{"formula": "Pd4P", "sg": "I41/a", "case": "(110) surface, 7.2 Å film", "xc": "LDA", "work function [eV]": 5.1}
{"formula": "CaSr4S5", "sg": "I4/mmm, tetragonal", "case": "(100) facet, 4.2 Å thick film", "xc": "HISS", "EA [eV]": 1.7}
{"formula": "Mg4Ag5Zn", "sg": "P4/mmm", "case": "(110) surface, 6.9 Å film", "xc": "HSE06", "remark": "doubtful: it includes the strain energy of another functional's geometry", "γ_surf [J/m²]": 0.9}
{"formula": "SnCu2LaSb", "sg": "P4/nmm, tetragonal", "case": "(110) facet, 4.4 Å thick film", "xc": "HSE06", "remark": "doubtful: the cells may differ in a second way, such as a distortion that only some of them made, so their differences needn't come from the stated change", "work function [eV]": 4.1}